Computed values

We ran r²SCAN+rVV10 on a LaSCl(331) slab (F4̄3m) and found that its surface energy per unit area is 0.58 J m-2.

When a Na₇GdBe₈GaO₄(AsO₄)₇(121̄) slab (C2) is calculated with r2SCAN (remark: perhaps lowered by a distortion), the surface energy per unit area is 1.11 J m-2.

When a Rh₃Pt₈Ge(202̄1) slab (P3̄m1) is calculated with r2SCAN, the surface energy per unit area is 1.66 J m-2.

When the (530) surface of Cd2Be3Se4S (Cmc21) is calculated with r²SCAN+rVV10, the surface energy per unit area is 0.55 J m-2.